DFT results

Within r²SCAN, monoclinic Bi₆TiV₂O₁₆ (space group C2) is found to have a Pugh's ductility index (B/G) of 1.87, a longitudinal sound velocity of 3.65 km s⁻¹, a S-wave velocity VS of 2.04 km s⁻¹, an average sound velocity of 2.27 km s⁻¹, a Debye characteristic temperature of 277 K and a minimum lattice thermal conductivity of 0.72 W m⁻¹ K⁻¹. Y6BiSb2Te3 (space group C2/m) was studied in r2SCAN+rVV10 (remark: metallic, and in good metals electrons carry most of the heat), where its Pugh's ductility index (B/G) equals 1.72, its longitudinal sound velocity equals 4.24 km s⁻¹, its S-wave velocity VS equals 2.43 km s⁻¹, its average sound velocity equals 2.70 km s⁻¹, its Debye characteristic temperature equals 260 K and its minimum lattice thermal conductivity equals 0.53 W m⁻¹ K⁻¹. Within r2SCAN+U, trilayer nickelate La₄Ni₃O₈ is found to have a Pugh's ductility index (B/G) of 2.35, a longitudinal sound velocity of 5.69 km s⁻¹, a S-wave velocity VS of 2.97 km s⁻¹, an average sound velocity of 3.32 km s⁻¹, a Debye characteristic temperature of 411 K and a minimum lattice thermal conductivity of 1.1 W m⁻¹ K⁻¹. orthorhombic Ti₆WZn₅ (space group Cmmm) was studied in r²SCAN (remark: metallic, and in good metals electrons carry most of the heat), where its Pugh's ductility index (B/G) equals 2.33, its longitudinal sound velocity equals 5.34 km s⁻¹, its S-wave velocity VS equals 2.79 km s⁻¹, its average sound velocity equals 3.12 km s⁻¹, its Debye characteristic temperature equals 373 K and its minimum lattice thermal conductivity equals 0.98 W m⁻¹ K⁻¹. orthorhombic Ni(O₂)₂F₂ (space group Pca2₁) was studied in r2SCAN+rVV10, where its Pugh's ductility index (B/G) equals 2.02, its longitudinal sound velocity equals 2.95 km s⁻¹, its S-wave velocity VS equals 1.61 km s⁻¹, its average sound velocity equals 1.79 km s⁻¹, its Debye characteristic temperature equals 229 K and its minimum lattice thermal conductivity equals 0.63 W m⁻¹ K⁻¹. tetragonal ordered SrIn₀.₅Ga₂Al₁.₅ (space group P4̄m2) was studied in r²SCAN (remark: metallic, and in good metals electrons carry most of the heat), where its Pugh's ductility index (B/G) equals 1.87, its longitudinal sound velocity equals 4.46 km s⁻¹, its S-wave velocity VS equals 2.49 km s⁻¹, its average sound velocity equals 2.77 km s⁻¹, its Debye characteristic temperature equals 294 K and its minimum lattice thermal conductivity equals 0.67 W m⁻¹ K⁻¹. rhombohedral Au₂Bi₂Sb (space group R3̄m) was studied in r2SCAN+rVV10 (remark: metallic, and in good metals electrons carry most of the heat), where its Pugh's ductility index (B/G) equals 4.72, its longitudinal sound velocity equals 2.93 km s⁻¹, its S-wave velocity VS equals 1.19 km s⁻¹, its average sound velocity equals 1.35 km s⁻¹, its Debye characteristic temperature equals 136 K and its minimum lattice thermal conductivity equals 0.34 W m⁻¹ K⁻¹. Within r2SCAN+rVV10, hexagonal Y₆NiBi₂ (space group P6̄2m) (remark: metallic, and in good metals electrons carry most of the heat) is found to have a Pugh's ductility index (B/G) of 1.67, a longitudinal sound velocity of 4.08 km s⁻¹, a S-wave velocity VS of 2.35 km s⁻¹, an average sound velocity of 2.61 km s⁻¹, a Debye characteristic temperature of 257 K and a minimum lattice thermal conductivity of 0.53 W m⁻¹ K⁻¹. Within r²SCAN, hexagonal Sc₂CuAs₂ (space group P6₃/mmc) (remark: metallic, and in good metals electrons carry most of the heat) is found to have a Pugh's ductility index (B/G) of 1.76, a longitudinal sound velocity of 5.67 km s⁻¹, a S-wave velocity VS of 3.22 km s⁻¹, an average sound velocity of 3.58 km s⁻¹, a Debye characteristic temperature of 406 K and a minimum lattice thermal conductivity of 0.98 W m⁻¹ K⁻¹. orthorhombic LaZn₂Al (space group Cmcm) was studied in r²SCAN (remark: metallic, and in good metals electrons carry most of the heat), where its Pugh's ductility index (B/G) equals 1.48, its longitudinal sound velocity equals 4.71 km s⁻¹, its S-wave velocity VS equals 2.81 km s⁻¹, its average sound velocity equals 3.11 km s⁻¹, its Debye characteristic temperature equals 337 K and its minimum lattice thermal conductivity equals 0.76 W m⁻¹ K⁻¹. Within r²SCAN, orthorhombic La₂Mg₄CuAu (space group Amm2) (remark: metallic, and in good metals electrons carry most of the heat) is found to have a Pugh's ductility index (B/G) of 1.94, a longitudinal sound velocity of 4.01 km s⁻¹, a S-wave velocity VS of 2.22 km s⁻¹, an average sound velocity of 2.47 km s⁻¹, a Debye characteristic temperature of 254 K and a minimum lattice thermal conductivity of 0.56 W m⁻¹ K⁻¹. Within r2SCAN+U, NiTi3V2(PO4)6 (space group R3) is found to have a Pugh's ductility index (B/G) of 2.09, a longitudinal sound velocity of 8.25 km s⁻¹, a S-wave velocity VS of 4.46 km s⁻¹, an average sound velocity of 4.98 km s⁻¹, a Debye characteristic temperature of 645 K and a minimum lattice thermal conductivity of 1.8 W m⁻¹ K⁻¹. Within r²SCAN, LaFeNiSi2 (space group I-4m2) (remark: metallic, and in good metals electrons carry most of the heat) is found to have a Pugh's ductility index (B/G) of 1.62, a longitudinal sound velocity of 5.73 km s⁻¹, a S-wave velocity VS of 3.33 km s⁻¹, an average sound velocity of 3.70 km s⁻¹, a Debye characteristic temperature of 431 K and a minimum lattice thermal conductivity of 1.1 W m⁻¹ K⁻¹. gamma-Li₃PS₄ was studied in r²SCAN, where its Pugh's ductility index (B/G) equals 2.30, its longitudinal sound velocity equals 5.29 km s⁻¹, its S-wave velocity VS equals 2.78 km s⁻¹, its average sound velocity equals 3.11 km s⁻¹, its Debye characteristic temperature equals 343 K and its minimum lattice thermal conductivity equals 0.83 W m⁻¹ K⁻¹. Within r²SCAN, cubic V₆RhSn (space group Pm3̄) (remark: metallic, and in good metals electrons carry most of the heat) is found to have a Pugh's ductility index (B/G) of 1.88, a longitudinal sound velocity of 6.02 km s⁻¹, a S-wave velocity VS of 3.36 km s⁻¹, an average sound velocity of 3.74 km s⁻¹, a Debye characteristic temperature of 459 K and a minimum lattice thermal conductivity of 1.2 W m⁻¹ K⁻¹. NaYTiO4 (space group Pbcm) was studied in r²SCAN, where its Pugh's ductility index (B/G) equals 2.24, its longitudinal sound velocity equals 6.65 km s⁻¹, its S-wave velocity VS equals 3.52 km s⁻¹, its average sound velocity equals 3.93 km s⁻¹, its Debye characteristic temperature equals 505 K and its minimum lattice thermal conductivity equals 1.4 W m⁻¹ K⁻¹.